Computed values

According to r²SCAN, the (110) face of cubic Rb3CoH6 (space group Fm-3m, no. 225) (6.0 Å thick layer) has a surface energy of 0.35 J/m².
At the r2SCAN+D3(BJ)-ATM level, the (010) surface of Sr3In4Al2 (space group C2/m) (7.3 Å film) shows a work function of 3.60 eV.